First-principles data

CuLa2S4 (space group P2_1/c) was studied in r2SCAN meta-GGA, where its electrons per atom (filled shells, La 5d) equals 1.8, its electrons per atom (filled shells, La 4f) equals 0.2, its band centre from the valence band top (filled shells, La 4f) equals -1.73 eV, its electrons per atom (filled shells, Cu 3d) equals 9.7, its band centre from the valence band top (filled shells, Cu 3d) equals -1.77 eV and its electrons per atom (filled shells, S 3p) equals 4.7.

ZnWO4 (zinc tungstate) (space group P2/c) was studied in HSE06 hybrid DFT, where its theoretical band gap equals 4.41 eV.